DFT results

Within GGA-PBEsol, cubic Mg₂FeH₆ (Fm-3m, cubic) is found to have a Hill shear modulus of 65.17 GPa, a VRH Young's modulus of 155.6 GPa, an elastic stiffness coefficient c11 of 173.6 GPa, an elastic stiffness coefficient c12 of 40.09 GPa and an elastic stiffness coefficient c44 of 64.12 GPa. orthorhombic InSnF₅ (Immm, orthorhombic) was studied in GGA-PBEsol, where its Hill shear modulus equals 9.49 GPa, its VRH Young's modulus equals 25.71 GPa, its Voigt-Reuss-Hill Poisson ratio ν_VRH equals 0.354, its longitudinal sound velocity vl (polycrystalline) equals 3.313 km s⁻¹, its isotropic aggregate VS equals 1.574 km s⁻¹ and its elastic Debye temperature θD equals 193.1 K.